r²SCAN + SOC run on BaLaAuSe2S (space group Cmcm), holes finished: largest ratio of power factor to scattering time at 300 K = 6.3 ×10¹⁰ W/(m K² s), largest ratio of power factor to scattering time at 600 K = 19 ×10¹⁰ W/(m K² s), largest ratio of power factor to scattering time at 900 K = 32 ×10¹⁰ W/(m K² s)
r²SCAN + SOC run on Ba3Te2Se (space group Immm) finished: intrinsic S at 900 K = -383 uV/K
r2SCAN run on monoclinic Ba2TiOF6 (space group Cc) finished: refractive index with the optical electric field at polar angle 53° from the z-axis and azimuthal angle 0° from the x-axis = 1.602, refractive index for polarisation parallel to the b-axis = 1.608, n (E ∥ c) = 1.753
r²SCAN+U run on trigonal LaCoIrO6 (space group P312) finished: highest lattice vibrational frequency = 740 cm⁻¹, average phonon frequency = 370 cm⁻¹, first-moment Debye temperature = 710 K, width of the widest forbidden frequency range between phonon bands = 114 cm⁻¹, zero-point energy = 68.8 meV per atom, c_V(298 K) = 0.346 J g⁻¹ K⁻¹